Computed values

Formula & Space group & Theory & Remark & ΔE_f [eV/atom] \\
\hline
manganese iron nitride (Mn2Fe2N) & Cmmm & r2SCAN meta-GGA & doubtful: it includes the strain energy of another functional's geometry & -0.09 \\
MgAl2HfO6 & P4/mmm & DFT (PBEsol) & doubtful: it includes the strain energy of another functional's geometry & -2.78 \\
L12 Pt3Zn & Pm-3m & AM05 & - & -0.32 \\
Ga4P3As & Amm2 & DFT (PBE) & doubtful: it includes the strain energy of another functional's geometry & -0.37 \\